Simulation summary

compound  space group  system  method  Al-As bond length (most elongated bond of this type) under a shear strain of 0% [Å]  Al-As bond length (most elongated bond of this type) under a shear strain of 1.4% [Å]  Al-As bond length (most elongated bond of this type) under a shear strain of 3.5% [Å]  Al-As bond length (most elongated bond of this type) under a shear strain of 7% [Å]  Al-As bond length (most elongated bond of this type) under a shear strain of 10.5% [Å]  Al-As bond length (most elongated bond of this type) under a shear strain of 14% [Å]
AlAs  F-43m  under a constant hydrostatic pressure of 4 GPa, in shear on (111) along [11-2], other stresses relaxed, stress and strain counted from the hydrostatic state  r²SCAN  2.419  2.419  2.419  2.422  2.425  2.430